InGaZnO₄ (amorphous, low density, 4.75 g/cm³), Zn atom (bonded to 4 O; 3.41 Å from the defect) at an O vacancy (charge 0; the missing O was bonded to 2 In and 1 Ga; nearest metals Ga at 1.9 Å, In at 1.9 Å, In at 2.4 Å, Zn at 3.3 Å and Zn at 3.4 Å)
functional: DFT (r2SCAN)
remark: not checked against measurements; a learned potential made the glass; the structure isn't a minimum in HSE06; with the core hole its sign may differ
Zn 1s binding energy shift in the initial-state approximation, relative to the Zn mean in the pristine film: -0.25 eV
initial-state Zn 1s core-level binding energy shift relative to the same atom in the defect-free structure: -0.02 eV